Q: What does SOGGA11 give for ordered In0.8Ga0.2N [I-4] (+1.2% biaxial strain in the (001) plane)?
A: The energy relative to the unstrained cell is 1.537 meV/atom and the mean in-plane stress, positive in tension is 1.407 GPa.

Task: estimate the r²SCAN result for Cu4AgAl5 intermetallic [P4/mmm] (-2.4% uniaxial strain along [110]) (remark: doubtful: the k-mesh, or the interpolation on it, may be too coarse).
Answer: energy relative to the unstrained cell 2.136 meV/atom and uniaxial stress, positive in tension -1.695 GPa

Q: What does GGA-PBEsol give for ordered GeSe0.25Te0.75 [Cm] (+5.4% shear strain between [010] and [001])?
A: The energy relative to the unstrained cell is 13.60 meV/atom and the shear stress is 3.242 GPa.

Q: What does GGA-PBEsol give for Sn4Se3Te [Cmmm] (-2.4% biaxial strain in the (010) plane)?
A: The energy relative to the unstrained cell is 16.42 meV/atom and the mean in-plane stress, positive in tension is -4.231 GPa.

Task: estimate the SOGGA result for LaLi3Al2 intermetallic [P6/mmm] (+0.5% uniaxial strain along [11-20]).
Answer: energy relative to the unstrained cell -0.216 meV/atom and uniaxial stress, positive in tension -0.744 GPa

Q: What does PET-OMAD-S (machine-learned potential) give for the calcium hafnium platinum oxide Ca4HfPtO8 [P2/m] (-3% biaxial strain in the (010) plane)?
A: The energy relative to the unstrained cell is 19.19 meV/atom and the mean in-plane stress, positive in tension is -8.349 GPa.

Q: What does PET-OMAD-S+D3(BJ) (machine-learned potential) give for the indium gallium nitride InGa6N7 [R3m] (-0.5% uniaxial strain along [1-100])?
A: The energy relative to the unstrained cell is 0.205 meV/atom and the uniaxial stress, positive in tension is -1.153 GPa.

Q: What does MACE-MPA-0 (machine-learned potential) give for the gold indium antimonide Au4InSb3 [Cmmm] (+1.5% biaxial strain in the (010) plane, other dimensions held)?
A: The energy relative to the unstrained cell is 5.018 meV/atom and the mean in-plane stress, positive in tension is 2.128 GPa.

Q: What does PET-MAD-S 1.6 (machine-learned potential) give for the cadmium zinc tungsten oxide Cd2ZnWO6 [P21/c] (+4.5% shear strain between [001] and [010])?
A: The energy relative to the unstrained cell is 4.371 meV/atom and the shear stress is 2.729 GPa.

Q: What does GGA-PBEsol give for a sheet of FeCoPI (+1% biaxial strain in its plane) (remark: doubtful)?
A: The energy relative to the unstrained cell is 1.728 meV/atom and the mean in-plane stress, positive in tension is 0.936 N/m.

Q: What does PET-MAD-S 1.6 (machine-learned potential) give for the zirconium nickel oxide Zr3NiO [Cmcm] (-3% biaxial strain in the (001) plane, other dimensions held)?
A: The energy relative to the unstrained cell is 32.51 meV/atom and the mean in-plane stress, positive in tension is -11.43 GPa.

Task: estimate the GGA-PBEsol result for AgZn5 intermetallic [Cmmm] (+2.4% biaxial strain in the (001) plane) (remark: doubtful).
Answer: energy relative to the unstrained cell 4.832 meV/atom

Task: estimate the r²SCAN result for the barium strontium iodide Ba2SrI6 [P-62m] (+1.6% uniaxial strain along [11-20]).
Answer: energy relative to the unstrained cell 0.699 meV/atom and uniaxial stress, positive in tension 0.349 GPa

Task: estimate the GGA-PBEsol result for the lead mercury telluride Pb4HgTe5 [I4/mmm] (+2% biaxial strain in the (001) plane).
Answer: energy relative to the unstrained cell 8.326 meV/atom and mean in-plane stress, positive in tension 2.019 GPa

Q: What does PET-MAD-S 1.6 (machine-learned potential) give for Ti3AlC2 [P63/mmc] (-3% biaxial strain in the (11-20) plane)?
A: The energy relative to the unstrained cell is 26.94 meV/atom and the mean in-plane stress, positive in tension is -11.83 GPa.

Task: estimate the PBEsol+D3 result for CO2-III (+2.25% biaxial strain in the (010) plane).
Answer: energy relative to the unstrained cell 0.800 meV/atom and mean in-plane stress, positive in tension 0.407 GPa